* RaBe2P2 [I4/mmm]: r²SCAN+D3(BJ)-ATM electron effective mass m* 0.50 m0
* Ta<sub>4</sub>WRu (1 1 0) [P4/mmm], 6.8 Å film: DFT-HSE06 WF 4.7 eV
* Pb<sub>3</sub>TeO<sub>4</sub>I<sub>2</sub> [Amm2]: SevenNet-0 (machine-learned potential) G<sub>VRH</sub> 14.33 GPa, modulus of elasticity (Hill average) 37.43 GPa, Poisson's ratio from the Hill-averaged bulk and shear moduli 0.306, longitudinal wave speed c<sub>L</sub> in a polycrystal 2.610 km/s, polycrystalline shear wave velocity 1.381 km/s, Debye characteristic temperature from elastic data 160.3 K
* Cu<sub>2</sub>Sb<sub>2</sub>Se<sub>5</sub> [C2/m], 2D slab, 1 layer: HSE06+D3(BJ) (remark: doubtful: it includes the strain energy of another functional's geometry) formation enthalpy 0.0 eV/atom
* NbPd<sub>6</sub>Sn [P4/mmm]: MS1 electronic density of states near the Fermi level (within about 0.4 eV) 0.499 states/eV per atom
* Sc<sub>3</sub>In<sub>2</sub>Se<sub>6</sub>, slab cut parallel to the (010) plane, about 12 Å thick (on the ordered crystal's own axes), with Al for the outermost In: DFT-PBEsol electronic density of states near the Fermi level (within about 0.2 eV) 0.371 states/eV per atom
* Mg<sub>6</sub>Te<sub>5</sub>Se [C2/m]: HSE12 average volume per atom 25 Å³/atom
* SnGeIn<sub>4</sub>Te<sub>8</sub> [C2/m], 2D slab, 2 layers: HISS (remark: doubtful: this k-mesh is coarse for a metal) E<sub>vac</sub> − E<sub>CBM</sub> 5.0 eV
* ZrAuIn (10-10) [P-62m], 18.7 Å film: DFT-HSE06 calculated bandgap energy 0.0 eV
* TiSbP<sub>3</sub> [Pm]: DFT-HSE06 polycrystalline shear wave velocity 2.725 km/s, Debye characteristic temperature from elastic data 343.7 K
* CdAl<sub>2</sub>SnO<sub>6</sub> [P-3m1], Ag<sub>Cd</sub> center, 1 in 4: DFT-r2SCAN substitution energy 2.8 eV
* Cs<sub>5</sub>CuBi<sub>2</sub> (11-20) [R-3m], 16.1 Å film: DFT-r2SCAN E<sub>surf</sub> 0.3 J m⁻²